{"formula": "TaMn2B4", "sg": "Immm", "xc": "r²SCAN", "Fermi-level DOS including spin-orbit effects [per eV per atom]": 0.24, "binding energy per atom relative to free atoms (SOC included) [eV per atom]": 6.13}
{"formula": "YPd14Sn", "sg": "P4/mmm", "xc": "r²SCAN", "Fermi-level DOS including spin-orbit effects [per eV per atom]": 0.95}
{"formula": "Hf5Co4In", "sg": "P4/mmm", "xc": "r²SCAN", "Fermi-level DOS including spin-orbit effects [per eV per atom]": 0.49}
{"formula": "NiAu2Ga2", "sg": "P21/m", "xc": "r²SCAN", "Fermi-level DOS including spin-orbit effects [per eV per atom]": 0.35}
{"formula": "Sr₂RhAu₃Ge₄", "sg": "No. 115", "xc": "r²SCAN", "Fermi-level DOS including spin-orbit effects [per eV per atom]": 0.46}
{"formula": "Sr₃SbO₆", "sg": "No. 148", "xc": "r²SCAN", "Fermi-level DOS including spin-orbit effects [per eV per atom]": 0.71}
{"formula": "ordered Ta₂W₀.₅Mo₂.₅", "sg": "No. 123", "xc": "r²SCAN", "Fermi-level DOS including spin-orbit effects [per eV per atom]": 0.45}
{"formula": "Mg₆PdSn", "sg": "No. 123", "xc": "r²SCAN", "Fermi-level DOS including spin-orbit effects [per eV per atom]": 0.32}